Within r2SCAN, the (110) facet of ordered NiIn<sub>0.2</sub>Al<sub>0.8</sub> [P4/mmm, #123] (no spin) is found to have a surface energy γ of 1.55 J m⁻². antimony nitride (SbN) [Cmc2<sub>1</sub>, #36] (no spin) was studied in r2SCAN+rVV10, where its volume equals 18.4 Å^3/atom. Li2NbOF5 [Cm] was studied in r2SCAN+rVV10, where its smallest energy separation to the next band among states near the valence band maximum equals 0.20 eV, its m<sub>h</sub>* along the lightest direction equals 2.49 m_0, its effective hole mass m<sub>h</sub>* along the direction of largest mass equals 43.43 m_0, its depth of the highest opposite-spin valence state below the valence band maximum equals 0.00 eV and its separation ΔE between the top valence band and the next lower band at the hole band edge equals 0.48 eV. The (31-1) facet of ScTeSe<sub>4</sub> [C2/m, #12] was studied in r2SCAN+rVV10, where its E<sub>vac</sub> − E<sub>F</sub> equals 5.56 eV. Within r2SCAN, Cu<sub>5</sub>Ge<sub>2</sub> [Cmcm, #63] is found to have a bulk modulus B<sub>0</sub> of 127 GPa. ZrGe<sub>16</sub>Si<sub>15</sub>S<sub>48</sub> [P1, #1] was studied in r2SCAN+rVV10, where its enthalpy of formation equals -0.57 eV atom⁻¹. Within r2SCAN, the (10-12) surface of Zr10In3Sb3 [P-62m] is found to have an E<sub>vac</sub> − E<sub>F</sub> of 3.97 eV. Within HSE06, as a correction to r2SCAN+rVV10, the (11-20) facet of NaSr<sub>3</sub>NbO<sub>6</sub> [R-3c, #167] is found to have a HSE06 ionization potential of 4.52 eV and a depth of the HSE06 conduction band minimum below the vacuum level of -0.44 eV. LuOs<sub>3</sub>B<sub>2</sub> [P6/mmm, #191] was studied in PBEsol, where its magnetization M equals 0.00 μB/atom. The (11-20) facet of Zr<sub>3</sub>AsTe<sub>3</sub> [P6<sub>3</sub>/m, #176] was studied in r2SCAN, where its E<sub>vac</sub> − E<sub>F</sub> equals 4.32 eV. Within r2SCAN, Cr<sub>2</sub>V<sub>3</sub>O<sub>12</sub> [Pbcn, #60] is found to have a volume of 14.3 Å^3/atom. The (100) surface of LiRuIn2 [Fm-3m] was studied in r2SCAN (remark: perhaps lowered by a distortion), where its surface energy γ equals 1.27 J m⁻². Hf<sub>15</sub>Cr<sub>16</sub>Si<sub>16</sub> [Cm, #8] (no spin) was studied in r2SCAN, where its ρ equals 9.22 g/cm^3, its cohesion energy equals 5.27 eV atom⁻¹ and its total DOS at the Fermi energy equals 0.449 per eV per atom. Within r2SCAN, the (101) facet of HfCuSi [Pnma, #62] is found to have a surface energy γ of 2.10 J m⁻². Within r2SCAN, tetragonal nickel rhodite is found to have a volume of 10.9 Å^3/atom. Within r2SCAN+rVV10, Sc<sub>6</sub>NiTe<sub>2</sub> [P-62m, #189] is found to have a ρ of 5.03 g/cm^3, an energy relative to the most stable decomposition products of -15 meV/atom, a cohesion energy of 4.67 eV atom⁻¹ and a total DOS at the Fermi energy of 1.07 per eV per atom. Within r2SCAN, the (010) facet of La<sub>2</sub>Rh<sub>3</sub>Al<sub>5</sub> [Ibam, #72] is found to have a surface energy γ of 1.28 J m⁻². Within r2SCAN+rVV10, MgScAlO<sub>4</sub> [R3m, #160] is found to have a magnetization M of 0.00 μB/atom. B2 YZn [Pm-3m, #221] was studied in r2SCAN, where its calculated VBM–CBM gap equals 0.00 eV. When it is measured, the band gap is 0 eV (a metal, no gap). Within r2SCAN, MgZr<sub>4</sub>N [C2/c, #15] is found to have an enthalpy of formation of -0.65 eV atom⁻¹. Ag7CuB24O40 [P1] was studied in r2SCANh, where its enthalpy of formation equals -2.21 eV atom⁻¹. La<sub>3</sub>AuO [Pnma, #62] was studied in r2SCAN, where its ρ equals 8.19 g/cm^3, its energy relative to the most stable decomposition products equals 17 meV/atom, its cohesion energy equals 5.20 eV atom⁻¹ and its total DOS at the Fermi energy equals 0.60 per eV per atom. The (201) facet of barium bromoiodide (BaIBr) [Pnma, #62] was studied in r2SCAN+rVV10, where its surface energy γ equals 0.39 J m⁻². Sc5Sn2Bi2 [Cmce] was studied in r2SCAN+rVV10, where its ρ equals 6.64 g/cm^3, its energy relative to the most stable decomposition products equals -2 meV/atom, its cohesion energy equals 4.50 eV atom⁻¹ and its total DOS at the Fermi energy equals 0.59 per eV per atom.